Computed values

* MoO2Cl2* on Zn-precovered Mo(110), 14.3 Zn nm⁻², supercell area of 1.12 nm²: rev-vdW-DF2 (remark: this method missed its lab check on clean surfaces; it may split as it lands) adsorption energy difference from the bare surface (positive if weaker) 3.73 eV